Calculated properties

monoclinic hafnium dioxide (No. 14), C interstitial defect, net magnetization 1 μB (q = -3), 0 μB (q = -4), metastable geometry for q = -3 by r²SCAN (remark: one charge is never the lowest (negative U); the same atoms are lower as another defect) -> ΔQ in the one-dimensional configuration coordinate diagram (-3/-4) 4.01 amu^½ Å, largest atomic displacement between the -3 and -4 charge states 0.26 Å